We ran r2SCAN on ZrSi2 (space group Cmcm, orthorhombic) (C49 structure, axes c < a < b, in tension along [010], other stresses relaxed) and found that its d(Zr–Si) of the most stretched bond at tensile strain ε = 12.5% is 3.204 Å, its d(Zr–Si) of the most stretched bond at tensile strain ε = 15% is 3.264 Å, its d(Zr–Si) of the most stretched bond at tensile strain ε = 17.5% is 3.333 Å, its d(Zr–Si) of the most stretched bond at tensile strain ε = 20% is 3.419 Å and its d(Zr–Si) of the most stretched bond at tensile strain ε = 22.5% is 3.508 Å.